Calculated properties

- Na3NbSe4 (space group I-43m), neutral Na vacancy, 32-atom cell: r²SCAN mean outward displacement of first-shell atoms from the defect site 0.047 Å, maximum host-atom displacement 0.476 Å
- tetragonal Sn3GaMg4 (space group P4/mmm, #123), neutral Ga_{Sn} defect (site 1 of 2), 32-atom cell: r²SCAN mean outward displacement of first-shell atoms from the defect site -0.048 Å, maximum host-atom displacement 0.073 Å
- triclinic SnGe6 (space group P-1, #2), neutral V_{Ge} defect (site 4 of 6), 28-atom cell: GGA-PBEsol (remark: doubtful: a label or description may not fit the structure that was computed) mean outward displacement of first-shell atoms from the defect site -0.587 Å
- Sc5Pd4Ge6 (space group C2/m), neutral Sc vacancy (13-fold site), 30-atom cell: r²SCAN mean outward displacement of first-shell atoms from the defect site -0.029 Å, maximum host-atom displacement 0.210 Å
- tetragonal GaNi6Fe (space group P4/mmm, #123), neutral V_{Ga} defect, 32-atom cell: r²SCAN mean outward displacement of first-shell atoms from the defect site -0.042 Å, maximum host-atom displacement 0.050 Å
- Mo3Re2S10 (space group Cm), neutral Mo vacancy (site 1 of 3), 30-atom cell: r2SCAN+D3(BJ) mean outward displacement of first-shell atoms from the defect site 0.018 Å, maximum host-atom displacement 0.296 Å
- tetragonal Sn3GaPt12 (space group P4/mmm, #123), neutral Ga_{Pt} defect (site 3 of 5), 32-atom cell: r²SCAN mean outward displacement of first-shell atoms from the defect site -0.050 Å, maximum host-atom displacement 0.097 Å
- orthorhombic GeSi2 (space group Amm2, #38), neutral V_{Ge} defect (next to 1 Ge and 3 Si), 36-atom cell: r²SCAN mean outward displacement of first-shell atoms from the defect site -0.209 Å, maximum host-atom displacement 0.342 Å